DFT-PBEsol gives anatase TiO2:Ga,H (1 Ga replacing Ti, 1 interstitial H, 16-formula-unit cell) (lowest in energy of the arrangements tried, relaxed to σ_ij = 0, P1 space group, ideal anatase frame with a ≤ b, one domain, fixed-strain response at 0 K) (remark: the same calculation in r2SCAN+rVV10 missed its lab check) a mean static permittivity of 48.5, a static permittivity along a of 58.7, a static permittivity along b of 59.4 and a static permittivity along c of 27.4. ωB97M-V//ωB97X-D3(BJ) gives the gas-phase dissociation B2Br4⁻ → BBr2⁻ + BBr2 (parent molecule: diboron tetrabromide) (remark: not checked against measurements) a dissociation energy at 0 K of 4.84 eV. ωB97M-V/SMD//B3LYP-D4 with no outer waters gives aqueous [Fe(C6H5N3)(OH)(H2O)4]²⁺ (octahedral, sextet, ligand bound by 1 ring N, protonated at ring N; ligand, in any protonation state: benzotriazole) a HOMO energy of -9.424 eV, a LUMO energy (may be a diffuse state) of -1.567 eV, a continuum solvation energy of -837.6 kJ/mol and a dipole moment (about the center of mass) of 16.59 D. ωB97M-V//ωB97X-D3(BJ) predicts that gaseous Ru(dmae)2⁻ (anion of: bis(2-dimethylaminoethoxo)ruthenium) has a ground-state spin multiplicity of 2. r2SCAN+rVV10 gives sphalerite-type Al0.75Sc0.25N with La occupying 16.7% of the cation sublattice (fully relaxed, single Al28Sc12La8N48 SQS) (remark: not checked against measurements) an energy relative to the wurtzite phase of 79.7 meV per formula unit. transition-state theory on rev-vdW-DF2//r2SCAN+rVV10 gives tetrakis(dimethylamido)molybdenum adsorbed on amorphous Si3N4 with 4.3×10¹⁴ cm⁻² NH2 and 4.3×10¹⁴ cm⁻² NH (in-plane cell area 1.16 nm²) (remark: not checked against measurements; one patch of a glass that a learned potential made; the reference surface relaxed to a lower form; the slab has a lower form) a Arrhenius activation energy of molecular desorption (250 °C) of 0.60 eV, a log10 of the rate constant of molecular desorption in s⁻¹ (150 °C) of 11.4 and a log10 of the rate constant of molecular desorption in s⁻¹ (250 °C) of 12.8. r2SCAN+rVV10 predicts that a 2-atom Ag cluster on θ-TaN(0001), with a full layer of NH in the places of the next N (lowest form found, unreacted with the surface) (remark: this method missed its lab check; the program warned about an electronic state; the slab's magnetism may be an artefact; an idealized termination) has a binding energy per atom against isolated adatoms (positive if bound) of 0.84 eV, an energy to detach one atom as an isolated adatom of 1.68 eV, an energy per atom relative to the bulk metal of 1.80 eV and a binding energy per atom against free atoms (positive if bound) of 1.37 eV. r2SCAN on r2SCAN+rVV10 geometries predicts that the adsorbed product of the step O-H* + O-SiMe2(NMe2)* → (O)2SiMe2* + HNMe2 (earlier: SiMe2(NMe2)2 binds at O-H and loses NMe2 as HNMe2) on InGaZnO4 (amorphous, 6.9 surface OH per nm²) (surface coverage 0.86 nm⁻²) (remark: one small patch, and a learned potential made the glass; the surface is metastable, as it has a lower form; the product may have lower forms) has a shift of the vacuum level by the adsorbate (relative to the adsorbate-free surface) of 0.09 eV.